Calculated properties

crystal, case, functional, mean bond length from Y to hydroxide [Å], mean bond length from Y to water [Å], mean number of hydrogen bonds donated to the outer waters, mean number of hydrogen bonds accepted from the outer waters
aqueous [Y(OH)(H2O)7]²⁺, "dodecahedral, singlet", B3LYP-D4/C-PCM with 12 explicit outer waters, 2.255, 2.444, 12.5, 4.5